DFT results

B3LYP-D4/C-PCM with no outer waters gives [WO2(H2SiO4)(H3SiO4)(OH)(H2O)]²⁻(aq) (distorted octahedral, singlet, ligand bound by 2 O, protonated at O ×5; ligand, in any protonation state: silicate) a shortest W–O bond distance to the ligand of 1.943 Å, a longest W–O_lig bond length of 2.111 Å, a shortest W–oxo bond length of 1.747 Å, a d_max(W=O) of 1.757 Å, a bond length R(W–OH) of 1.968 Å and a W–O_w bond distance of 2.471 Å.